Relaxed structures from a DFT study of Si2Cl6 adsorbed on Co/Si-terminated CoSi(100) precovered with 1.3 iPr-amd per nm²

They can include metastable forms and reference structures, such as a clean host or a free molecule. Learned potentials proposed many of the starting structures, and made any amorphous part.

A slab (C16Cl6Co64H34N4Si66), relaxed in rev-vdW-DF2 with the first 64 atoms held:
190
Lattice="12.4992 0 0 0 12.4992 0 0 0 32.5" pbc="T T F"
Co 0 2.219 6
Co 6.25 2.219 6
Co 3.125 5.344 6
Co 9.374 5.344 6
Co 0 8.469 6
Co 6.25 8.469 6
Co 3.125 11.594 6
Co 9.374 11.594 6
Si 0.983 0 6.055
Si 7.232 0 6.055
Si 4.107 3.125 6.055
Si 10.357 3.125 6.055
Si 0.983 6.25 6.055
Si 7.232 6.25 6.055
Si 4.107 9.374 6.055
Si 10.357 9.374 6.055
Si 4.687 0.58 6.874
Si 10.937 0.58 6.874
Co 2.468 1.562 6.929
Co 8.718 1.562 6.929
Si 1.562 3.704 6.874
Si 7.812 3.704 6.874
Co 5.593 4.687 6.929
Co 11.842 4.687 6.929
Si 4.687 6.829 6.874
Si 10.937 6.829 6.874
Co 2.468 7.812 6.929
Co 8.718 7.812 6.929
Si 1.562 9.954 6.874
Si 7.812 9.954 6.874
Co 5.593 10.937 6.929
Co 11.842 10.937 6.929
Co 4.687 2.468 8.21
Co 10.937 2.468 8.21
Co 1.562 5.593 8.21
Co 7.812 5.593 8.21
Co 4.687 8.718 8.21
Co 10.937 8.718 8.21
Co 1.562 11.842 8.21
Co 7.812 11.842 8.21
Si 0.58 1.562 8.264
Si 6.829 1.562 8.264
Si 3.704 4.687 8.264
Si 9.954 4.687 8.264
Si 0.58 7.812 8.264
Si 6.829 7.812 8.264
Si 3.704 10.937 8.264
Si 9.954 10.937 8.264
Co 5.344 0 9.139
Co 11.594 0 9.139
Si 3.125 0.983 9.084
Si 9.374 0.983 9.084
Co 2.219 3.125 9.139
Co 8.469 3.125 9.139
Si 0 4.107 9.084
Si 6.25 4.107 9.084
Co 5.344 6.25 9.139
Co 11.594 6.25 9.139
Si 3.125 7.232 9.084
Si 9.374 7.232 9.084
Co 2.219 9.374 9.139
Co 8.469 9.374 9.139
Si 0 10.357 9.084
Si 6.25 10.357 9.084
Co 0.012 2.216 10.431
Co 6.259 2.224 10.431
Co 3.139 5.35 10.428
Co 9.386 5.339 10.425
Co 0.012 8.465 10.431
Co 6.26 8.474 10.43
Co 3.139 11.599 10.428
Co 9.385 11.588 10.425
Si 0.988 0.002 10.502
Si 4.106 3.124 10.501
Si 10.357 3.124 10.497
Si 7.229 6.247 10.489
Si 0.988 6.251 10.502
Si 4.106 9.374 10.499
Si 10.357 9.374 10.497
Si 7.229 12.496 10.49
Si 4.702 0.567 11.336
Si 10.94 0.57 11.302
Co 2.493 1.529 11.335
Co 8.734 1.525 11.305
Si 1.573 3.711 11.29
Si 7.824 3.687 11.3
Co 5.592 4.692 11.345
Co 11.861 4.669 11.307
Si 4.702 6.816 11.335
Si 10.939 6.82 11.303
Co 2.493 7.779 11.335
Co 8.734 7.775 11.305
Si 7.824 9.936 11.301
Si 1.573 9.96 11.289
Co 5.593 10.942 11.344
Co 11.861 10.918 11.306
Co 4.703 2.467 12.612
Co 10.978 2.493 12.615
Co 1.629 5.637 12.627
Co 7.858 5.593 12.597
Co 4.702 8.716 12.609
Co 10.978 8.742 12.615
Co 7.857 11.842 12.597
Co 1.628 11.886 12.624
Si 6.835 1.515 12.817
Si 0.604 1.557 12.804
Si 0.604 7.806 12.805
Si 6.836 7.766 12.815
Si 3.741 4.694 12.868
Si 9.979 4.664 12.86
Si 3.74 10.942 12.866
Si 9.978 10.913 12.859
Co 8.455 3.047 13.404
Co 2.216 3.103 13.357
Co 11.589 6.202 13.411
Co 8.454 9.297 13.405
Co 2.216 9.351 13.357
Co 11.588 12.451 13.409
Si 9.47 0.931 13.467
Si 6.329 4.007 13.455
Si 0.103 4.082 13.451
Si 9.47 7.181 13.468
Si 0.103 10.331 13.451
Si 6.328 10.255 13.455
Si 3.246 0.94 13.636
Co 5.378 6.142 13.57
Si 3.249 7.191 13.639
Co 5.374 12.39 13.571
H 1.141 1.249 15.242
H 7.331 5.959 15.308
H 1.157 7.515 15.258
H 7.311 12.17 15.318
N 5.345 0.188 15.483
N 3.12 0.836 15.465
N 5.359 6.448 15.481
N 3.134 7.092 15.47
C 4.278 0.61 16.148
C 1.818 1.144 16.108
H 7.298 1.986 16.127
C 1.837 7.405 16.12
H 7.302 8.261 16.148
H 2.282 3.262 16.218
C 6.667 6.188 16.154
C 4.295 6.868 16.15
H 2.312 9.521 16.233
C 6.649 12.416 16.16
H 1.208 5.345 16.273
H 1.192 11.583 16.261
H 6.165 4.099 16.434
H 6.114 10.339 16.473
C 7.314 1.13 16.819
C 1.754 2.501 16.817
C 7.322 7.397 16.83
C 1.782 8.762 16.831
H 0.701 2.814 16.898
C 1.248 6.237 16.913
H 0.731 9.081 16.917
C 1.23 12.475 16.901
H 8.372 0.884 17.008
C 6.647 4.912 17.001
H 8.38 7.154 17.021
C 6.615 11.151 17.024
H 0.197 0.227 17.19
H 7.681 4.601 17.219
H 0.217 6.488 17.206
H 7.646 10.825 17.238
C 4.326 0.937 17.62
C 4.348 7.195 17.623
H 4.535 2.012 17.744
H 4.562 8.269 17.744
H 6.869 1.44 17.773
H 2.18 2.498 17.829
H 1.803 5.983 17.828
H 6.873 7.692 17.787
H 2.211 8.755 17.843
H 1.781 12.222 17.818
H 6.121 5.018 17.961
H 6.099 11.276 17.987
H 5.104 0.379 18.138
H 3.374 0.727 18.111
H 5.127 6.635 18.14
H 3.398 6.989 18.119
Cl 8.293 7.394 20.722
Cl 4.72 9.427 20.907
Cl 5.667 5.445 21.416
Si 6.904 6.908 22.147
Si 5.626 8.799 22.639
Cl 6.836 10.287 23.357
Cl 7.851 6.242 23.835
Cl 4.202 8.327 24.033

A slab (C16Cl6Co64H34N4Si66), relaxed in rev-vdW-DF2 with the first 64 atoms held:
190
Lattice="12.4992 0 0 0 12.4992 0 0 0 32.5" pbc="T T F"
Co 0 2.219 6
Co 6.25 2.219 6
Co 3.125 5.344 6
Co 9.374 5.344 6
Co 0 8.469 6
Co 6.25 8.469 6
Co 3.125 11.594 6
Co 9.374 11.594 6
Si 0.983 0 6.055
Si 7.232 0 6.055
Si 4.107 3.125 6.055
Si 10.357 3.125 6.055
Si 0.983 6.25 6.055
Si 7.232 6.25 6.055
Si 4.107 9.374 6.055
Si 10.357 9.374 6.055
Si 4.687 0.58 6.874
Si 10.937 0.58 6.874
Co 2.468 1.562 6.929
Co 8.718 1.562 6.929
Si 1.562 3.704 6.874
Si 7.812 3.704 6.874
Co 5.593 4.687 6.929
Co 11.842 4.687 6.929
Si 4.687 6.829 6.874
Si 10.937 6.829 6.874
Co 2.468 7.812 6.929
Co 8.718 7.812 6.929
Si 1.562 9.954 6.874
Si 7.812 9.954 6.874
Co 5.593 10.937 6.929
Co 11.842 10.937 6.929
Co 4.687 2.468 8.21
Co 10.937 2.468 8.21
Co 1.562 5.593 8.21
Co 7.812 5.593 8.21
Co 4.687 8.718 8.21
Co 10.937 8.718 8.21
Co 1.562 11.842 8.21
Co 7.812 11.842 8.21
Si 0.58 1.562 8.264
Si 6.829 1.562 8.264
Si 3.704 4.687 8.264
Si 9.954 4.687 8.264
Si 0.58 7.812 8.264
Si 6.829 7.812 8.264
Si 3.704 10.937 8.264
Si 9.954 10.937 8.264
Co 5.344 0 9.139
Co 11.594 0 9.139
Si 3.125 0.983 9.084
Si 9.374 0.983 9.084
Co 2.219 3.125 9.139
Co 8.469 3.125 9.139
Si 0 4.107 9.084
Si 6.25 4.107 9.084
Co 5.344 6.25 9.139
Co 11.594 6.25 9.139
Si 3.125 7.232 9.084
Si 9.374 7.232 9.084
Co 2.219 9.374 9.139
Co 8.469 9.374 9.139
Si 0 10.357 9.084
Si 6.25 10.357 9.084
Co 0.012 2.215 10.427
Co 6.261 2.222 10.426
Co 3.14 5.348 10.424
Co 9.388 5.338 10.421
Co 0.012 8.464 10.427
Co 6.261 8.473 10.426
Co 3.14 11.597 10.425
Co 9.386 11.587 10.422
Si 0.989 -0.001 10.496
Si 4.107 3.122 10.494
Si 10.358 3.122 10.492
Si 0.99 6.25 10.496
Si 7.232 6.245 10.482
Si 4.107 9.372 10.495
Si 10.358 9.372 10.492
Si 7.231 12.494 10.484
Si 4.702 0.564 11.332
Si 10.94 0.568 11.301
Co 2.492 1.525 11.334
Co 8.734 1.521 11.304
Si 1.571 3.71 11.285
Si 7.826 3.684 11.296
Co 5.594 4.687 11.339
Co 11.86 4.667 11.304
Si 4.704 6.814 11.33
Si 10.94 6.818 11.301
Co 2.493 7.774 11.335
Co 8.734 7.772 11.302
Si 7.824 9.935 11.298
Si 1.571 9.957 11.287
Co 5.593 10.939 11.343
Co 11.86 10.915 11.305
Co 4.701 2.465 12.602
Co 10.977 2.491 12.611
Co 1.629 5.638 12.624
Co 7.858 5.589 12.589
Co 4.703 8.715 12.603
Co 10.977 8.741 12.613
Co 7.855 11.84 12.595
Co 1.626 11.884 12.621
Si 6.833 1.512 12.806
Si 0.602 1.554 12.796
Si 0.602 7.802 12.799
Si 6.835 7.764 12.8
Si 3.74 4.688 12.857
Si 9.98 4.661 12.854
Si 3.738 10.938 12.858
Si 9.979 10.911 12.858
Co 2.211 3.105 13.348
Co 8.454 3.045 13.399
Si 6.333 3.999 13.446
Si 0.102 4.082 13.445
Co 11.586 6.2 13.408
Co 2.214 9.349 13.351
Co 8.453 9.295 13.401
Si 0.102 10.33 13.447
Co 11.587 12.45 13.408
Si 9.472 0.929 13.465
Si 9.472 7.179 13.462
Si 6.33 10.254 13.452
Si 3.242 0.935 13.622
Co 5.38 6.135 13.551
Si 3.258 7.176 13.626
Co 5.367 12.391 13.564
H 1.136 1.288 15.227
H 1.196 7.597 15.241
H 7.338 5.938 15.258
H 7.296 12.182 15.305
N 5.331 0.206 15.473
N 3.113 0.867 15.453
N 5.371 6.436 15.459
N 3.152 7.091 15.458
H 7.304 8.273 16.005
C 4.27 0.642 16.136
C 1.814 1.192 16.094
H 7.266 2.012 16.109
C 6.693 6.197 16.11
C 4.315 6.867 16.132
C 1.875 7.481 16.104
C 6.637 12.437 16.147
H 2.269 3.317 16.162
H 2.477 9.568 16.151
H 1.136 5.462 16.333
H 1.183 11.634 16.283
H 6.176 4.128 16.505
H 6.075 10.37 16.479
C 7.349 7.436 16.72
C 7.31 1.152 16.795
C 1.758 2.561 16.782
C 1.896 8.861 16.768
H 0.866 9.241 16.832
C 1.218 0.04 16.905
H 0.704 2.869 16.88
C 1.227 6.375 16.939
H 8.415 7.216 16.898
H 8.374 0.915 16.954
C 6.708 4.953 17.005
Cl 10.444 9.863 17.008
C 6.595 11.178 17.018
H 0.184 0.3 17.184
H 7.75 4.633 17.163
H 0.211 6.695 17.224
H 7.622 10.838 17.217
C 4.325 0.99 17.603
C 4.383 7.208 17.601
H 4.542 2.065 17.711
H 6.911 7.762 17.672
H 4.598 8.283 17.716
H 6.888 1.451 17.764
H 2.205 2.575 17.786
H 2.313 8.86 17.785
H 1.762 12.302 17.831
H 1.767 6.125 17.864
H 6.254 5.102 17.996
H 6.096 11.318 17.988
H 5.102 0.435 18.128
H 3.373 0.793 18.101
H 5.168 6.651 18.112
H 3.436 7.004 18.106
Si 10.584 10.301 19.001
Cl 9.89 12.202 19.34
Cl 0.037 10.182 19.622
Cl 9.779 6.875 19.709
Cl 7.351 9.142 20.182
Si 9.368 8.788 20.318
Cl 9.937 9.017 22.274
